compound	symmetry	case	functional	remark	result	observed
Nb3GeN	Cmcm, orthorhombic	-	DFT (r2SCAN)	-	magnetic moment 0.00 μB per atom	-
Fe12As5	R32, rhombohedral	-	DFT (r2SCAN)	-	ρ_calc 7.84 g/cc; energy relative to competing phases 72 meV per atom; crystal binding energy relative to isolated atoms 4.13 eV per atom; density of states at the Fermi level 0.45 per eV per atom	-
GaOsO4	I41md, tetragonal	neutral O vacancy	DFT (r2SCAN)	-	M_tot(with vacancy) − M_tot(pristine) 0.25 μ_B	-
indium(II) oxide (InO)	I4/mmm, tetragonal	start: r²SCAN	GW (G0W0 from r2SCAN)	-	theoretical electronic band gap 1.91 eV	-
CuCd2GaSe4	I-42m, tetragonal	-	r2SCAN+rVV10	-	Wulff shape elongation 1.07; ECS flatness 1; fraction of the Wulff shape covered by the predominant {hkl} family 54.2 %; weighted surface energy of the Wulff shape 0.52 J m⁻²; energy of formation for a particle 5 nanometres in size -0.518 eV per atom; degree of sphericity of the equilibrium crystal habit 0.93	-
Zr4CuO2	Cmcm, orthorhombic	-	DFT (r2SCAN)	-	compression modulus 172 GPa	-
(20-21) Zr2GeN surface	P63/mmc, hexagonal	-	DFT-PBEsol	-	γ_surf 1.72 J m⁻²	-
beta-gallium monosulfide	-	-	optB86b-vdW	-	enthalpy of formation -0.68 eV per atom	formation enthalpy -209.2 kJ/mol (hexagonal, 298 K)
(101) AgZn2GaO4 surface	I-42m, tetragonal	-	DFT (r2SCAN)	with the H2O split	E_ads(H2O) on a metal or metalloid ion -1.65 eV; CO adsorption energy minus H2O adsorption energy on a metal/metalloid cation 0.63 eV	-
NbPd4Pt4	I4/mmm	-	MS2	-	ρ_calc 16.05 g/cc; density of states at the Fermi level 0.99 per eV per atom	-
(110) La4As3 surface	I-43d, cubic	-	DFT-PBEsol	-	γ_surf 1.04 J m⁻²	-
PbMgI4	P2/m, monoclinic	-	HSE06+D3	-	theoretical electronic band gap 3.24 eV	-